| Formula | Symmetry | Functional | Density of states within about 0.4 eV of the Fermi energy [states/eV per atom] |
|---|---|---|---|
| Zr8Ru3Zn | P4/mmm, No. 123 | BEEF-vdW | 0.892 |